Relaxed structures from a DFT study of P on Sb's site at the Sb core of the 30° Shockley partial in GaSb (F-43m)

They can include metastable forms and reference structures, such as a clean host or a free molecule. Learned potentials proposed many of the starting structures, and made any amorphous part.

The defect in the dipole's cell (Ga288PSb287), relaxed in r2SCAN:
576
Lattice="23.1983 -21.2788 1.0439 21.9976 21.2788 -0.9209 0 0 17.3492" pbc="T T T"
Sb 13.519 10.181 -0.388
Ga 31.074 11.068 -0.315
Sb 18.601 6.633 -0.197
Sb 26.129 6.623 -0.164
Ga 21.114 7.509 -0.163
Ga 28.624 7.504 -0.223
Sb 21.086 10.164 -0.177
Sb 28.593 10.157 -0.227
Ga 23.593 11.044 -0.172
Ga 16.044 11.054 -0.249
Sb 16.072 13.718 -0.22
Ga 26.093 14.585 -0.166
Sb 23.706 3.082 -0.079
Ga 18.667 3.98 -0.127
Ga 26.2 3.97 -0.106
Sb 23.593 13.7 -0.134
Ga 18.595 14.596 -0.145
Sb 26.113 17.239 -0.085
Sb 18.661 17.254 -0.057
Ga 16.438 0.449 0.037
Ga 21.185 18.153 -0.029
Sb 13.995 -0.503 0.141
Ga 23.823 0.429 0.051
Ga 14.042 -3.158 0.314
Ga 29.065 -3.097 0.264
Sb 31.692 -7.504 0.434
Sb 34.228 -3.876 0.434
Ga 11.599 -6.809 0.483
Ga 34.211 -6.563 0.535
Sb 11.621 -4.189 0.487
Sb 9.078 -7.579 0.641
Ga 6.595 -3.134 0.776
Ga 36.776 -3.035 0.929
Sb 6.678 -0.461 0.884
Ga 4.239 0.482 1.015
Sb 44.606 -0.459 1.176
Ga 42.129 0.446 1.244
Sb 4.58 3.119 1.3
Sb 36.938 -0.389 1.406
Ga 7.146 3.957 1.361
Sb 7.19 6.628 1.472
Ga 37.318 4.059 1.621
Sb 37.353 6.699 1.657
Ga 9.718 7.499 1.695
Sb 10.371 -0.672 1.848
Sb 12.365 3.051 1.834
Sb 34.833 3.221 1.825
Ga 32.361 7.566 1.797
Sb 32.341 10.206 1.825
Ga 12.257 11.097 1.754
Sb 14.813 6.638 1.864
Sb 29.887 6.635 1.936
Sb 17.313 10.177 1.935
Ga 14.868 3.98 1.953
Ga 29.947 3.979 2.004
Sb 22.372 6.622 2.015
Ga 17.331 7.518 1.957
Ga 24.875 7.503 2.005
Sb 24.842 10.156 1.994
Ga 27.341 11.037 1.95
Ga 19.829 11.053 1.99
Sb 19.842 13.712 2.028
Sb 27.333 13.688 1.983
Ga 22.353 14.596 2.046
Sb 32.521 -0.435 2.132
Sb 19.936 3.09 2.066
Sb 27.462 3.087 2.065
Ga 22.44 3.969 2.077
Sb 22.404 17.253 2.134
Ga 24.91 18.151 2.111
Sb 25.127 -0.456 2.21
Ga 12.729 0.439 2.237
Ga 20.078 0.44 2.235
Ga 27.62 0.433 2.167
Ga 22.771 -17.267 2.346
Sb 17.585 -0.451 2.275
Sb 20.267 -18.166 2.38
Sb 22.835 -14.611 2.428
Ga 25.347 -13.728 2.439
Ga 22.829 -6.642 2.44
Sb 22.767 -3.988 2.37
Ga 17.753 -3.103 2.394
Ga 25.271 -3.108 2.374
Ga 17.849 -13.707 2.493
Sb 17.852 -11.057 2.52
Sb 25.37 -11.07 2.473
Ga 20.351 -10.177 2.473
Ga 27.886 -10.191 2.519
Sb 20.328 -7.524 2.456
Sb 27.878 -7.531 2.493
Ga 15.314 -6.664 2.537
Sb 15.276 -4.013 2.489
Sb 30.352 -3.979 2.477
Ga 32.863 -3.053 2.53
Ga 30.393 -6.64 2.576
Ga 10.334 -3.248 2.587
Sb 32.943 -11.099 2.687
Ga 12.844 -10.205 2.655
Sb 12.826 -7.559 2.682
Sb 35.478 -7.501 2.74
Ga 34.812 0.708 2.661
Ga 7.827 -6.711 2.827
Sb 7.843 -4.068 2.882
Ga 8.117 0.445 2.942
Ga 38.012 -6.653 2.982
Sb 38.068 -3.991 3.07
Ga 40.617 -3.125 3.166
Sb 3.078 -0.46 3.198
Ga 0.599 0.453 3.275
Sb 40.895 -0.47 3.398
Ga 38.427 0.397 3.502
Sb 8.446 3.054 3.528
Sb 38.541 3.09 3.733
Ga 36.109 7.568 3.844
Ga 11.006 3.883 3.929
Sb 10.998 6.574 3.896
Ga 33.626 4.172 3.985
Sb 33.589 6.78 3.979
Ga 13.517 7.503 4.007
Sb 13.519 10.182 3.952
Ga 31.093 11.055 4.02
Sb 18.598 6.63 4.143
Ga 28.634 7.516 4.11
Sb 28.598 10.167 4.108
Ga 16.041 11.063 4.091
Sb 16.062 13.73 4.123
Sb 16.149 3.092 4.164
Sb 31.208 3.092 4.157
Ga 18.664 3.974 4.217
Ga 26.201 3.967 4.229
Sb 26.14 6.623 4.17
Ga 21.11 7.508 4.176
Sb 21.087 10.165 4.16
Ga 23.595 11.048 4.166
Sb 23.605 13.706 4.201
Ga 18.587 14.598 4.2
Ga 26.109 14.593 4.17
Sb 26.161 17.252 4.246
Ga 31.275 0.41 4.31
Sb 23.709 3.085 4.256
Sb 18.643 17.257 4.296
Ga 21.163 18.152 4.317
Sb 21.38 -0.451 4.392
Sb 28.804 -0.456 4.392
Ga 16.271 0.446 4.417
Ga 23.869 0.433 4.37
Sb 24.008 -18.162 4.506
Ga 26.53 -17.265 4.521
Ga 21.506 -3.103 4.529
Sb 13.764 -0.477 4.535
Ga 19.025 -17.27 4.569
Sb 19.083 -14.612 4.643
Sb 26.6 -14.609 4.611
Ga 21.584 -13.724 4.606
Sb 21.598 -11.067 4.639
Ga 24.105 -10.185 4.637
Sb 24.087 -7.529 4.619
Ga 26.599 -6.653 4.646
Ga 19.074 -6.644 4.626
Sb 19.015 -3.991 4.562
Sb 26.541 -3.997 4.567
Ga 14.005 -3.125 4.644
Ga 29.048 -3.101 4.608
Ga 29.127 -13.737 4.674
Sb 29.161 -11.07 4.7
Ga 16.604 -10.18 4.701
Sb 16.58 -7.533 4.692
Sb 14.114 -11.075 4.791
Ga 31.684 -10.18 4.827
Sb 31.699 -7.502 4.77
Ga 11.539 -6.636 4.839
Sb 11.512 -3.96 4.849
Sb 34.248 -3.878 4.768
Ga 34.22 -6.564 4.869
Sb 9.071 -7.575 4.977
Ga 6.673 -3.144 5.101
Ga 36.82 -3.078 5.245
Sb 6.942 -0.481 5.188
Ga 34.902 0.702 5.175
Ga 4.437 0.448 5.322
Sb 44.526 -0.458 5.545
Ga 42.046 0.449 5.629
Sb 4.603 3.106 5.628
Sb 37.188 -0.459 5.689
Ga 7.144 3.974 5.69
Sb 7.197 6.64 5.801
Ga 37.345 4.068 5.918
Sb 37.361 6.707 5.992
Ga 9.727 7.499 6.025
Sb 34.876 3.202 6.074
Ga 12.258 11.101 6.092
Sb 12.324 3.028 6.195
Sb 14.8 6.621 6.208
Ga 32.352 7.576 6.182
Sb 32.338 10.212 6.185
Ga 14.848 3.955 6.298
Ga 29.936 3.983 6.304
Sb 29.879 6.638 6.275
Ga 17.321 7.509 6.295
Ga 24.877 7.5 6.338
Sb 17.309 10.17 6.269
Sb 24.841 10.154 6.33
Ga 19.828 11.047 6.326
Ga 27.339 11.03 6.29
Sb 27.326 13.68 6.328
Sb 32.747 -0.377 6.411
Sb 19.944 3.091 6.404
Sb 27.453 3.086 6.406
Ga 22.445 3.969 6.415
Sb 22.376 6.623 6.351
Sb 19.847 13.706 6.361
Ga 22.358 14.594 6.378
Ga 24.924 18.155 6.433
Ga 20.11 0.441 6.535
Sb 22.416 17.252 6.46
Sb 17.626 -0.453 6.553
Sb 25.086 -0.46 6.577
Ga 27.567 0.432 6.55
Sb 20.253 -18.164 6.722
Ga 22.762 -17.266 6.687
Sb 22.761 -3.989 6.714
Ga 17.75 -3.105 6.718
Ga 25.264 -3.111 6.716
Sb 22.83 -14.61 6.767
Ga 17.855 -13.702 6.827
Ga 25.341 -13.72 6.779
Sb 25.371 -11.062 6.809
Ga 20.351 -10.175 6.814
Sb 20.323 -7.522 6.801
Sb 27.889 -7.522 6.829
Ga 22.825 -6.643 6.782
Sb 15.269 -4.008 6.803
Sb 30.376 -3.958 6.808
Ga 12.566 0.423 6.768
Sb 17.852 -11.053 6.863
Ga 27.89 -10.184 6.857
Ga 15.316 -6.661 6.861
Ga 30.407 -6.624 6.909
Ga 32.891 -3.014 6.851
Sb 32.946 -11.099 7.022
Ga 12.845 -10.213 6.96
Sb 12.831 -7.571 6.954
Sb 35.474 -7.498 7.082
Ga 10.306 -3.255 7.141
Ga 7.819 -6.726 7.171
Ga 38.005 -6.646 7.334
Sb 7.819 -4.087 7.259
Sb 38.049 -3.982 7.439
Ga 40.595 -3.112 7.519
Sb 3.122 -0.454 7.47
Ga 7.941 0.479 7.488
Ga 0.644 0.455 7.557
Sb 10.29 -0.665 7.747
Sb 40.781 -0.449 7.795
Ga 38.291 0.486 7.941
Sb 8.397 3.089 7.885
Sb 38.515 3.146 8.083
Sb 10.986 6.581 8.239
Ga 36.105 7.578 8.182
Ga 10.979 3.895 8.28
Ga 33.641 4.011 8.296
Sb 33.624 6.67 8.305
Ga 13.51 7.504 8.346
Sb 13.518 10.182 8.288
Sb 28.591 10.154 8.448
Ga 16.044 11.055 8.427
Ga 31.073 11.066 8.361
Sb 16.166 3.088 8.501
Sb 31.175 3.121 8.483
Sb 18.604 6.638 8.479
Sb 26.128 6.621 8.511
Ga 21.116 7.511 8.513
Ga 28.623 7.502 8.453
Sb 21.087 10.166 8.499
Ga 23.594 11.045 8.504
Sb 16.073 13.72 8.456
Sb 23.594 13.702 8.541
Ga 18.597 14.598 8.531
Ga 26.094 14.586 8.51
Ga 31.403 0.477 8.554
Sb 23.703 3.081 8.598
Ga 18.669 3.984 8.551
Ga 26.198 3.968 8.569
Sb 26.124 17.241 8.588
Sb 18.665 17.256 8.62
Ga 21.19 18.154 8.648
Sb 21.321 -0.451 8.749
Sb 28.909 -0.447 8.688
Ga 16.455 0.45 8.736
Ga 23.815 0.428 8.727
Sb 24.017 -18.162 8.835
Ga 26.537 -17.266 8.847
Sb 14.014 -0.479 8.834
Ga 19.024 -17.268 8.915
Sb 26.604 -14.61 8.939
Ga 21.584 -13.725 8.947
Sb 18.993 -3.985 8.904
Sb 26.553 -3.99 8.901
Ga 21.488 -3.103 8.868
Ga 29.064 -3.097 8.938
Sb 19.081 -14.61 8.984
Ga 29.13 -13.74 9.009
Sb 21.604 -11.067 8.976
Sb 29.161 -11.072 9.037
Ga 16.589 -10.179 9.04
Ga 24.111 -10.184 8.976
Sb 16.559 -7.527 9.034
Sb 24.096 -7.527 8.955
Ga 19.055 -6.64 8.967
Ga 26.608 -6.648 8.982
Ga 14.033 -3.141 8.983
Sb 14.088 -11.047 9.137
Sb 31.693 -7.505 9.109
Sb 34.229 -3.876 9.108
Ga 31.683 -10.184 9.164
Ga 11.608 -6.821 9.178
Ga 34.212 -6.563 9.211
Sb 11.624 -4.209 9.189
Sb 9.078 -7.582 9.315
Ga 6.611 -3.133 9.446
Ga 36.776 -3.035 9.603
Sb 6.655 -0.455 9.601
Ga 4.221 0.477 9.716
Sb 44.62 -0.459 9.859
Ga 42.14 0.445 9.922
Sb 4.57 3.118 9.976
Ga 7.123 3.987 10.047
Sb 36.94 -0.388 10.078
Sb 7.182 6.647 10.154
Ga 37.319 4.06 10.294
Sb 37.354 6.699 10.33
Ga 9.718 7.494 10.372
Ga 12.257 11.096 10.431
Sb 12.355 3.04 10.516
Sb 34.833 3.222 10.498
Sb 14.809 6.634 10.54
Ga 32.36 7.57 10.474
Sb 32.34 10.21 10.503
Ga 14.859 3.975 10.627
Sb 29.887 6.636 10.612
Ga 17.327 7.516 10.632
Sb 17.312 10.176 10.61
Ga 27.341 11.036 10.625
Sb 10.367 -0.672 10.665
Sb 19.934 3.089 10.745
Sb 27.462 3.087 10.74
Ga 29.947 3.98 10.679
Sb 22.371 6.622 10.691
Ga 24.874 7.502 10.681
Sb 24.842 10.156 10.669
Ga 19.828 11.053 10.665
Sb 19.844 13.712 10.704
Sb 27.333 13.687 10.658
Ga 22.356 14.597 10.722
Sb 32.52 -0.435 10.805
Ga 27.619 0.433 10.841
Ga 22.438 3.968 10.754
Sb 22.411 17.254 10.811
Ga 24.92 18.152 10.788
Sb 25.126 -0.457 10.883
Ga 20.076 0.44 10.923
Ga 22.775 -17.269 11.023
Sb 22.766 -3.988 11.044
Ga 25.27 -3.109 11.048
Sb 17.582 -0.449 10.977
Ga 12.732 0.432 10.955
Sb 20.271 -18.167 11.056
Sb 22.837 -14.613 11.104
Ga 25.349 -13.73 11.117
Sb 25.371 -11.072 11.148
Ga 20.351 -10.176 11.146
Sb 20.327 -7.523 11.129
Ga 22.829 -6.642 11.114
Ga 17.743 -3.1 11.074
Ga 17.849 -13.706 11.167
Sb 17.852 -11.056 11.194
Ga 27.888 -10.195 11.197
Sb 27.879 -7.534 11.169
Ga 15.306 -6.653 11.215
Sb 15.261 -4 11.166
Sb 30.352 -3.98 11.151
Ga 32.862 -3.053 11.204
Ga 12.842 -10.197 11.344
Ga 30.393 -6.641 11.25
Ga 10.342 -3.253 11.301
Ga 34.812 0.708 11.332
Sb 32.943 -11.102 11.363
Sb 12.82 -7.548 11.387
Sb 35.478 -7.502 11.416
Ga 7.826 -6.713 11.5
Sb 7.848 -4.073 11.558
Ga 38.011 -6.653 11.658
Sb 38.068 -3.991 11.745
Ga 8.119 0.444 11.66
Ga 40.617 -3.126 11.841
Sb 3.091 -0.461 11.908
Ga 0.608 0.45 11.967
Sb 40.896 -0.471 12.072
Ga 38.428 0.396 12.175
Sb 8.429 3.059 12.198
Sb 38.542 3.089 12.405
Ga 36.111 7.564 12.519
Ga 10.99 3.866 12.612
Sb 10.994 6.561 12.574
Sb 13.516 10.174 12.628
Ga 33.626 4.172 12.659
Sb 33.59 6.78 12.653
Ga 13.51 7.493 12.683
Ga 31.094 11.064 12.698
Sb 16.137 3.084 12.84
Sb 31.209 3.092 12.831
Sb 18.593 6.625 12.818
Sb 26.142 6.625 12.845
Ga 28.635 7.52 12.786
Sb 21.087 10.163 12.835
Sb 28.6 10.173 12.784
Ga 23.595 11.048 12.841
Ga 16.038 11.058 12.767
Sb 16.06 13.725 12.799
Ga 26.113 14.595 12.846
Sb 23.711 3.086 12.931
Ga 18.655 3.969 12.894
Ga 26.203 3.97 12.904
Ga 21.107 7.506 12.852
Sb 23.608 13.706 12.877
Ga 18.585 14.595 12.875
Sb 26.169 17.253 12.923
Ga 23.875 0.434 13.046
Ga 31.276 0.41 12.984
Sb 18.642 17.254 12.97
Ga 21.162 18.151 12.991
Sb 21.388 -0.452 13.07
Sb 28.804 -0.456 13.065
Ga 16.245 0.441 13.121
Sb 24.01 -18.163 13.186
Ga 19.026 -17.271 13.243
Ga 26.533 -17.268 13.203
Sb 19.014 -3.992 13.236
Sb 26.542 -3.998 13.241
Ga 21.506 -3.104 13.203
Sb 19.085 -14.613 13.316
Sb 26.601 -14.611 13.291
Ga 21.585 -13.725 13.28
Sb 21.599 -11.068 13.312
Ga 24.106 -10.186 13.311
Sb 24.088 -7.53 13.292
Ga 26.599 -6.654 13.321
Ga 19.075 -6.645 13.3
Ga 13.989 -3.109 13.324
Ga 29.048 -3.101 13.282
Sb 13.721 -0.467 13.276
Ga 29.128 -13.741 13.365
Sb 29.161 -11.073 13.382
Ga 16.605 -10.179 13.374
Sb 16.581 -7.53 13.364
Sb 31.698 -7.503 13.444
Sb 34.247 -3.879 13.442
Sb 14.118 -11.08 13.468
Ga 31.683 -10.181 13.502
Ga 11.53 -6.596 13.546
Ga 34.219 -6.565 13.544
Sb 11.489 -3.908 13.59
Sb 9.072 -7.563 13.656
Ga 6.682 -3.143 13.775
Ga 34.901 0.701 13.846
Ga 36.818 -3.079 13.919
Sb 7 -0.49 13.909
Ga 4.481 0.442 14.031
Sb 44.518 -0.46 14.224
Ga 42.039 0.449 14.306
Sb 4.613 3.103 14.309
Sb 37.186 -0.46 14.361
Ga 7.162 3.946 14.387
Sb 7.202 6.619 14.49
Ga 37.346 4.063 14.591
Sb 34.876 3.2 14.747
Sb 37.363 6.701 14.665
Ga 9.725 7.497 14.7
Ga 12.256 11.099 14.766
Sb 12.272 2.953 14.885
Sb 14.779 6.587 14.882
Sb 29.88 6.64 14.95
Ga 32.353 7.576 14.856
Sb 17.301 10.155 14.943
Sb 32.339 10.213 14.859
Ga 14.81 3.907 14.973
Ga 29.938 3.984 14.978
Sb 22.378 6.626 15.024
Ga 17.304 7.488 14.969
Ga 24.881 7.508 15.012
Sb 24.849 10.163 15.005
Ga 19.82 11.038 15
Ga 27.349 11.048 14.965
Sb 19.843 13.699 15.035
Sb 27.345 13.704 15.004
Sb 32.747 -0.378 15.085
Sb 19.945 3.091 15.077
Sb 27.455 3.087 15.08
Ga 22.447 3.972 15.088
Ga 22.354 14.59 15.052
Sb 22.413 17.248 15.133
Ga 24.921 18.152 15.106
Sb 17.635 -0.458 15.227
Ga 20.117 0.442 15.21
Ga 27.571 0.433 15.225
Sb 25.092 -0.46 15.251
Sb 20.252 -18.164 15.398
Ga 22.761 -17.266 15.364
Sb 22.829 -14.61 15.443
Sb 22.765 -3.991 15.387
Ga 17.751 -3.11 15.394
Ga 25.266 -3.111 15.389
Ga 17.856 -13.704 15.5
Ga 25.34 -13.72 15.455
Sb 17.855 -11.055 15.534
Sb 25.371 -11.062 15.485
Ga 20.353 -10.176 15.487
Ga 27.889 -10.183 15.536
Sb 20.326 -7.523 15.474
Sb 27.888 -7.521 15.504
Ga 15.32 -6.66 15.535
Ga 22.827 -6.644 15.456
Sb 15.269 -4.009 15.472
Sb 30.376 -3.958 15.482
Ga 32.891 -3.014 15.526
Ga 12.37 0.323 15.538
Ga 12.847 -10.216 15.634
Sb 12.836 -7.574 15.627
Ga 30.407 -6.624 15.583
Sb 32.944 -11.101 15.697
Sb 35.473 -7.5 15.756
Ga 7.842 -6.686 15.849
Sb 7.845 -4.036 15.946
Ga 10.295 -3.043 15.885
Ga 38.003 -6.648 16.008
Sb 38.047 -3.984 16.112
Sb 3.114 -0.457 16.141
Ga 40.591 -3.114 16.192
Ga 8.174 0.358 16.19
Ga 0.639 0.457 16.231
P 10.302 -0.694 16.525
Sb 40.772 -0.45 16.469
Ga 38.284 0.486 16.615
Sb 8.442 3.023 16.566
Sb 38.513 3.145 16.758
Sb 10.989 6.59 16.913
Ga 36.108 7.57 16.854
Ga 10.981 3.912 16.956
Ga 33.642 4.009 16.97
Sb 33.625 6.667 16.978
Ga 13.512 7.503 17.019
Ga 31.404 0.477 17.229
Sb 16.161 3.084 17.172
Sb 31.175 3.12 17.157
Sb 21.331 -0.452 17.42
Sb 28.911 -0.447 17.363
Sb 24.018 -18.161 17.511
Ga 26.54 -17.268 17.522
Ga 21.494 -3.104 17.541
Ga 19.021 -17.267 17.589
Sb 26.605 -14.611 17.615
Ga 21.582 -13.724 17.621
Sb 24.096 -7.526 17.63
Ga 19.06 -6.644 17.64
Sb 19 -3.989 17.575
Sb 26.554 -3.988 17.576
Sb 19.079 -14.609 17.658
Ga 29.133 -13.744 17.687
Sb 21.603 -11.066 17.651
Sb 29.161 -11.075 17.713
Ga 16.593 -10.184 17.712
Ga 24.109 -10.182 17.651
Sb 16.565 -7.532 17.704
Ga 26.608 -6.646 17.656
Sb 14.093 -11.058 17.805
Ga 31.682 -10.182 17.837
